Simulation summary

gallium selenide, Si atom occupying a Ga lattice site in a sheet, 1 in 18 / PBE / substitution energy 1.73 eV
Ge₅Si (Cm), In atom occupying a Si lattice site, under +1.5% of biaxial strain in the (11-20) plane ({110} on the underlying cubic axes), 1 in 4 / PBE / substitution energy 0.52 eV
LaCuOS (P4/nmm), Se substituting for S, 1 in 8 / PBEsol / substitution energy 0.27 eV
Cd₂HgZn₂S₅ (R3m), Cu atom occupying a Zn lattice site (site 2 of 2), 1 in 8 / PBEsol / substitution energy 1.74 eV
Cu2CdSnTe4 (I-42m), Pd substituting for Cu, 1 in 8 / PBE / substitution energy 0.19 eV
calcium nitride hydride (P3̄m1), C atom occupying a N lattice site, 1 in 9 / PBE / substitution energy 3.91 eV
IrCu2Al3 (C2/m), Ge substituting for Al (14-fold site), 1 in 12 / PET-OMAD-S (machine-learned potential) / substitution energy 1.31 eV
HfZrTiN₃ (P3m1), Mn atom occupying a Ti lattice site, 1 in 4 / PBE (remark: doubtful) / substitution energy 3.63 eV
ordered Sn₀.₅Ge₀.₅O₂ (P4̄2₁m), Bi atom occupying a Sn lattice site, 1 in 4 / TPSS (remark: doubtful: it includes the strain energy of another functional's geometry) / substitution energy 3.17 eV
Ga3Al2As5 (Cm), Ge substituting for Ga (site 1 of 3), 1 in 9 / MACE-MPA-0+D3(BJ) (machine-learned potential) / substitution energy 0.96 eV
sulvanite-type copper vanadium selenide, Cl atom occupying a Se lattice site, 1 in 16 / PBEsol / substitution energy 0.58 eV
TiTaCo₆ (P4/mmm), Hf atom occupying a Ta lattice site, 1 in 4 / PBE (remark: doubtful: it includes the strain energy of another functional's geometry) / substitution energy 0.28 eV
Hf₂Zr₂CN₃ (R3m), S atom occupying a N lattice site (next to 6 Zr), 1 in 12 / r2SCAN (remark: doubtful) / substitution energy 1.82 eV
tungsten ditelluride, P atom occupying a Te lattice site in a sheet, 1 in 24 / SevenNet-l3i5 (machine-learned potential) / substitution energy -0.49 eV
Pt2ZnCoO4 (P2/m), N substituting for O (next to 1 Co, 1 Pt and 2 Zn), 1 in 16 / PBEsol / substitution energy 2.65 eV
BST50 (P4mm), Pb atom occupying a Sr lattice site, 1 in 4 / RPBE (remark: doubtful: it includes the strain energy of another functional's geometry) / substitution energy 4.39 eV
ordered Ga₀.₅Al₀.₅P (P3m1), Mg atom occupying an Al lattice site (site 2 of 3), 1 in 9 / MACE-MPA-0 (machine-learned potential) / substitution energy 0.39 eV
magnesium germanium phosphide (Pna2₁), Si atom occupying a Ge lattice site, 1 in 8 / PBE / substitution energy -0.45 eV
ordered CdSe₀.₂Te₀.₈ (Cm), Sb atom occupying a Te lattice site (site 3 of 4), 1 in 12 / PBE / substitution energy 1.59 eV
VW₂NbS₈ (Pmm2), P atom occupying a S lattice site (site 3 of 4), 1 in 16 / vdW-DF (remark: doubtful: it includes the strain energy of another functional's geometry) / substitution energy 1.90 eV
PZT 50/50 (P4mm), Bi atom occupying a Pb lattice site (site 2 of 2), 1 in 8 / LDA (remark: doubtful: it includes the strain energy of another functional's geometry) / substitution energy 1.34 eV
Rb (Im-3m), Cs substituting for Rb, 1 in 32 / SevenNet-l3i5 (machine-learned potential) / substitution energy 0.00 eV
Mn₃Ni₃AsP₂ (P6̄), Al atom occupying a Ni lattice site, 1 in 9 / PBE (remark: not the ground state) / substitution energy 1.44 eV
WVS₃Se (P3m1), Bi atom occupying a Se lattice site, 1 in 4 / PET-OMat-S (machine-learned potential) (remark: doubtful: it includes the strain energy of another functional's geometry) / substitution energy 1.95 eV
manganese sulfide (R3̄m), Ga atom occupying a Mn lattice site, 1 in 14 / PBE / substitution energy 0.51 eV
ordered Ge₀.₃Si₀.₇ (Cm), Al atom occupying a Si lattice site (site 6 of 7), 1 in 21 / PW91 (remark: doubtful: it includes the strain energy of another functional's geometry) / substitution energy 0.52 eV
zinc blende aluminum phosphide, Ge atom occupying a P lattice site, 1 in 16 / PBE+D3 (remark: doubtful) / substitution energy 2.51 eV
strontium titanate (P4/mmm), Bi atom occupying a Sr lattice site, under +1% of biaxial strain in the (001) plane, 1 in 6 / PBE / substitution energy 5.51 eV
Ta₂NbSi₆ (C222), Hf atom occupying a Nb lattice site, 1 in 4 / PBE / substitution energy 0.19 eV
Zr₄H₇O (P4̄3m), Hf atom occupying a Zr lattice site, 1 in 8 / PET-OMat-S (machine-learned potential) / substitution energy 0.22 eV
Ga₂AlAs₂Sb (P3m1), Cd atom occupying an Al lattice site, 1 in 4 / SCAN (remark: doubtful: it includes the strain energy of another functional's geometry) / substitution energy 0.90 eV
Ga₂Al₂SbAs₃ (C2), Cd atom occupying an Al lattice site (next to 4 As), 1 in 12 / PBEsol / substitution energy 0.90 eV